Calculated properties

r2SCAN meta-GGA gives AsKSeTh in R3m (elements: metals) an energy cost of the most favourable interchange of two atoms of different species of 2.27 eV.
r2SCAN+rVV10 predicts that NbRbSe2 in R3m has an energy cost of the most favourable interchange of two atoms of different species of 6.82 eV.
r2SCAN meta-GGA gives BaKO6TaZr in P4/nmm (elements: metals) an energy cost of the most favourable interchange of two atoms of different species of 0.15 eV.
r2SCAN meta-GGA gives NiS8W4 in P6_3mc (elements: metals) an energy cost of the most favourable interchange of two atoms of different species of 6.07 eV.
r2SCAN meta-GGA predicts that Hf2MnCo5B2 in P4/mbm (elements: metals) has an energy cost of the most favourable interchange of two atoms of different species of 0.87 eV.
r2SCAN meta-GGA gives LiMgO6SbTi in R3 (elements: metals) an energy cost of the most favourable interchange of two atoms of different species of -0.10 eV.
r2SCAN+rVV10 predicts that Ag3Se4Ta in P-43m (elements: metals) has an energy cost of the most favourable interchange of two atoms of different species of 2.81 eV.
r2SCAN+rVV10 predicts that CsCuSe4Y2 in Cmcm has an energy cost of the most favourable interchange of two atoms of different species of 2.59 eV.
r2SCAN+rVV10 gives Cu3La3Sb4 in I-43d (elements: metals) (remark: another defect is cheaper) an energy cost of the most favourable interchange of two atoms of different species of 5.41 eV.
r2SCAN meta-GGA gives N3ZnZr6 in P2_1/m an energy cost of the most favourable interchange of two atoms of different species of 3.39 eV.
r2SCAN meta-GGA predicts that Ag4Mg3O8Te in R-3m (elements: metals) has an energy cost of the most favourable interchange of two atoms of different species of 2.05 eV.
r2SCAN meta-GGA gives Si2SrZn2 in I4/mmm (elements: metals) an energy cost of the most favourable interchange of two atoms of different species of 0.83 eV.
r2SCAN meta-GGA predicts that TaMnSi in Pnma (elements: metals) has an energy cost of the most favourable interchange of two atoms of different species of 2.28 eV.
r2SCAN+rVV10 gives OsSiS in Pmn21 (elements: metals) an energy cost of the most favourable interchange of two atoms of different species of 4.54 eV.
r2SCAN+rVV10 gives SbTeSe in C2/m an energy cost of the most favourable interchange of two atoms of different species of 0.87 eV.
r2SCAN meta-GGA gives AgAlCd2S4 in I-42m an energy cost of the most favourable interchange of two atoms of different species of 0.37 eV.